| formula | case | functional | remark | result |
|---|---|---|---|---|
| free pair of neutral lithium and osmium atoms | head-on approach along the lowest potential curve found, at the stated c.m. energy | scalar-relativistic r2SCAN | not checked against measurements; lacks spin-orbit coupling, which matters here | r_min(E = 1 eV) 1.599 angstrom; r_min(E = 3 eV) 1.459 angstrom; r_min(E = 10 eV) 1.215 angstrom; r_min(E = 30 eV) 0.979 angstrom; r_min(E = 100 eV) 0.738 angstrom |
| free pair of neutral phosphorus and scandium atoms | head-on approach along the lowest potential curve found, at the stated c.m. energy | scalar-relativistic CCSD(T) | not checked against measurements; less sure, as one determinant describes the pair poorly | r_min(E = 30 eV) 1.204 angstrom; r_min(E = 3000 eV) 0.288 angstrom |
| an isolated pair of neutral Ca and Fe atoms | lowest electronic state found, head-on collision, by centre-of-mass energy | scalar-relativistic CCSD(T) | not checked against measurements | r_min(E = 3000 eV) 0.3331 angstrom |
| Cl + Cl system (two neutral atoms in free space) | head-on approach along the lowest potential curve found, at the stated c.m. energy | scalar-relativistic CCSD(T) | not checked against measurements | r_min(E = 1 eV) 1.586 angstrom; r_min(E = 3 eV) 1.516 angstrom; r_min(E = 10 eV) 1.372 angstrom; r_min(E = 30 eV) 1.187 angstrom; r_min(E = 100 eV) 0.946 angstrom; r_min(E = 300 eV) 0.683 angstrom |
| free pair of neutral scandium and chromium atoms | head-on approach along the lowest potential curve found, at the stated c.m. energy | scalar-relativistic MP2 | not checked against measurements | r_min(E = 100 eV) 0.897 angstrom; r_min(E = 300 eV) 0.692 angstrom; r_min(E = 1000 eV) 0.4946 angstrom; r_min(E = 3000 eV) 0.331 angstrom |
| free pair of neutral sulfur and potassium atoms | head-on approach along the lowest potential curve found, at the stated c.m. energy | scalar-relativistic ωB97M-V | not checked against measurements | r_min(E = 1000 eV) 0.4451 angstrom; r_min(E = 3000 eV) 0.2851 angstrom |
| free pair of neutral magnesium and potassium atoms | head-on approach along the lowest potential curve found, at the stated c.m. energy | scalar-relativistic MP2 | not checked against measurements | r_min(E = 1 eV) 2.643 angstrom; r_min(E = 3 eV) 2.145 angstrom; r_min(E = 10 eV) 1.602 angstrom; r_min(E = 30 eV) 1.255 angstrom; r_min(E = 100 eV) 0.906 angstrom; r_min(E = 300 eV) 0.626 angstrom |
| an isolated pair of neutral Sc and Tl atoms | lowest electronic state found, head-on collision, by centre-of-mass energy | scalar-relativistic Hartree-Fock | not checked against measurements; lacks spin-orbit coupling, which matters here | r_min(E = 1 eV) 2.425 angstrom; r_min(E = 3 eV) 2.154 angstrom; r_min(E = 10 eV) 1.817 angstrom; r_min(E = 30 eV) 1.493 angstrom; r_min(E = 100 eV) 1.159 angstrom |
| an isolated pair of neutral Mn and Ir atoms | lowest electronic state found, head-on collision, by centre-of-mass energy | scalar-relativistic MP2 | not checked against measurements; lacks spin-orbit coupling, which matters here; less sure, as one determinant describes the pair poorly | r_min(E = 1 eV) 1.823 angstrom |
| free pair of neutral calcium and cobalt atoms | head-on approach along the lowest potential curve found, at the stated c.m. energy | scalar-relativistic PBE0 | not checked against measurements | r_min(E = 1000 eV) 0.503 angstrom; r_min(E = 3000 eV) 0.336 angstrom |
| free pair of neutral boron and calcium atoms | head-on approach along the lowest potential curve found, at the stated c.m. energy | scalar-relativistic PBE0 | not checked against measurements | r_min(E = 1 eV) 1.748 angstrom; r_min(E = 3 eV) 1.568 angstrom; r_min(E = 10 eV) 1.230 angstrom; r_min(E = 30 eV) 0.969 angstrom; r_min(E = 100 eV) 0.724 angstrom; r_min(E = 300 eV) 0.4935 angstrom |
| free pair of neutral gallium and bromine atoms | head-on approach along the lowest potential curve found, at the stated c.m. energy | scalar-relativistic r2SCAN | not checked against measurements | r_min(E = 1 eV) 1.711 angstrom; r_min(E = 3 eV) 1.647 angstrom; r_min(E = 10 eV) 1.502 angstrom; r_min(E = 30 eV) 1.297 angstrom; r_min(E = 100 eV) 1.032 angstrom; r_min(E = 300 eV) 0.808 angstrom |
| free pair of neutral phosphorus and antimony atoms | head-on approach along the lowest potential curve found, at the stated c.m. energy | scalar-relativistic ωB97M-V | not checked against measurements; the basis may hold a barely bound electron too tightly | r_min(E = 3000 eV) 0.3811 angstrom |
| free pair of neutral neon and tantalum atoms | head-on approach along the lowest potential curve found, at the stated c.m. energy | scalar-relativistic PBE0 | not checked against measurements | r_min(E = 1000 eV) 0.509 angstrom; r_min(E = 3000 eV) 0.3489 angstrom |
| free pair of neutral argon and cadmium atoms | head-on approach along the lowest potential curve found, at the stated c.m. energy | scalar-relativistic LDA | not checked against measurements | r_min(E = 1 eV) 2.327 angstrom; r_min(E = 3 eV) 2.012 angstrom; r_min(E = 10 eV) 1.673 angstrom; r_min(E = 30 eV) 1.378 angstrom; r_min(E = 100 eV) 1.063 angstrom; r_min(E = 300 eV) 0.814 angstrom |
| free pair of neutral technetium and barium atoms | head-on approach along the lowest potential curve found, at the stated c.m. energy | scalar-relativistic MP2 | not checked against measurements; less sure, as one determinant describes the pair poorly | r_min(E = 3000 eV) 0.516 angstrom |
| an isolated pair of neutral P and Se atoms | lowest electronic state found, head-on collision, by centre-of-mass energy | scalar-relativistic MP2 | not checked against measurements | r_min(E = 1000 eV) 0.506 angstrom |
| free pair of neutral zirconium and cesium atoms | head-on approach along the lowest potential curve found, at the stated c.m. energy | scalar-relativistic CCSD(T) | not checked against measurements | r_min(E = 10 eV) 1.910 angstrom; r_min(E = 30 eV) 1.615 angstrom; r_min(E = 100 eV) 1.282 angstrom; r_min(E = 300 eV) 0.983 angstrom; r_min(E = 1000 eV) 0.710 angstrom; r_min(E = 3000 eV) 0.506 angstrom |
| free pair of neutral tellurium and iridium atoms | head-on approach along the lowest potential curve found, at the stated c.m. energy | scalar-relativistic ωB97M-V | not checked against measurements; lacks spin-orbit coupling, which matters here | r_min(E = 1 eV) 1.921 angstrom; r_min(E = 3 eV) 1.855 angstrom; r_min(E = 10 eV) 1.711 angstrom; r_min(E = 30 eV) 1.519 angstrom; r_min(E = 100 eV) 1.264 angstrom |
| free pair of neutral platinum and gold atoms | head-on approach along the lowest potential curve found, at the stated c.m. energy | scalar-relativistic CCSD(T) | not checked against measurements | r_min(E = 300 eV) 1.031 angstrom |
| an isolated pair of neutral Na and Cd atoms | lowest electronic state found, head-on collision, by centre-of-mass energy | scalar-relativistic ωB97M-V | not checked against measurements | r_min(E = 1000 eV) 0.506 angstrom; r_min(E = 3000 eV) 0.3354 angstrom |
| an isolated pair of neutral Ga and Cs atoms | lowest electronic state found, head-on collision, by centre-of-mass energy | scalar-relativistic Hartree-Fock | not checked against measurements | r_min(E = 1 eV) 2.582 angstrom; r_min(E = 3 eV) 2.259 angstrom; r_min(E = 10 eV) 1.861 angstrom; r_min(E = 30 eV) 1.514 angstrom; r_min(E = 100 eV) 1.168 angstrom; r_min(E = 300 eV) 0.905 angstrom |
| free pair of neutral beryllium and germanium atoms | head-on approach along the lowest potential curve found, at the stated c.m. energy | scalar-relativistic MP2 | not checked against measurements | r_min(E = 1 eV) 1.665 angstrom; r_min(E = 3 eV) 1.526 angstrom; r_min(E = 10 eV) 1.267 angstrom; r_min(E = 30 eV) 0.976 angstrom; r_min(E = 100 eV) 0.699 angstrom; r_min(E = 300 eV) 0.4987 angstrom |
| an isolated pair of neutral Mn and Cd atoms | lowest electronic state found, head-on collision, by centre-of-mass energy | scalar-relativistic PBE0 | not checked against measurements | r_min(E = 1000 eV) 0.607 angstrom; r_min(E = 3000 eV) 0.4286 angstrom |